| compound | symmetry | functional | shear modulus G [GPa] | Young's modulus [GPa] |
|---|---|---|---|---|
| La$_3$RuSn intermetallic | #62 | r2SCAN meta-GGA | 18 | 49 |